When the etch step (*Si)2SiBr2 + HBr(g) → (*Si)SiBr3 + *SiH (HBr breaking the Si-Si back bond; once the site has reacted with 1 Br2) on Si(100) 2×1 with both atoms of every dimer bearing one Br (1.18 nm² cell) is calculated with r2SCAN+rVV10 (remark: includes the strain of a crowded layer; one ligand starts as a bridge to another atom; other bonds change too; the saddle covers only a later part of the step), the ZPVE correction to the activation barrier from the adsorbed state is -0.03 eV and the zero-point correction to the apparent activation barrier, measured from the separated reactants is -0.01 eV.

When an Os-for-Hf substitution (Os(Hf)) in baddeleyite-type hafnium dioxide (charge +1, spin 3/2, about C1 symmetry) is calculated with DD-PBE0 on HSE06 geometries, the total hafnium spin population is 0.05 electrons, the total oxygen spin population is 0.83 electrons and the total osmium spin population is 2.11 electrons.

When Fe at an interstitial site (Fe(i)) in ceria (cerium(IV) oxide) (space group No. 225) is calculated with HSE (remark: a lower state may be missing; less sure for a partly filled d or f shell; r2SCAN misplaces the host's 4f levels; the host's gap may be too narrow; this method missed its lab check), the charge-state transition level (+3/+2) referenced to the VBM is 1.68 eV, the charge-state transition level (+3/+2) under the CBM is 1.95 eV, the charge-state transition level (+2/+1) referenced to the VBM is 2.49 eV and the charge-state transition level (+2/+1) under the CBM is 1.14 eV.

When polar orthorhombic (Pca21) HfO2 with La on 6.25% of the cation sites and compensating vacancies on 1.56% of the O sites (clamped to the polar phase's (001) plane at +1% biaxial strain, in its own lowest orientation, one quasi-random Hf30La2O63 cell) is calculated with r2SCAN+rVV10, the Q_Bader(La), mean is 2.14 e, the Q_Bader(Hf), mean is 2.73 e and the Q_Bader(O), mean is -1.37 e.